First-principles data

| crystal | case | theory | remark | PDOS of cation plane 1 at the Fermi level [per eV per cation] | PDOS of cation plane 2 at the Fermi level [per eV per cation] | PDOS of cation plane 3 at the Fermi level [per eV per cation] | PDOS of cation plane 4 at the Fermi level [per eV per cation] | PDOS of cation plane 5 at the Fermi level [per eV per cation] | PDOS of cation plane 6 at the Fermi level [per eV per cation] |
|---|---|---|---|---|---|---|---|---|---|
| ferroelectric Pca2_1 Hf0.5Zr0.5O2(001) film sandwiched between Ti-terminated TiN(111) electrodes under short-circuit conditions | 8 cation planes thick, ordered alloy, rock-salt TiN strained to fit the film, abrupt single-domain model, polarization counted from cubic fluorite, polarized from bottom to top, with one O vacancy between cation planes 2 and 3 from the bottom, on a site that is threefold in the bulk, one per 79 Å², neutral cell, planes counted from the interface that the polarization points away from | r2SCAN+rVV10 | not checked against measurements; the film became distorted at an interface | 0.24 | 0.015 | 0.0024 | 0.00035 | 0.0011 | 0.014 |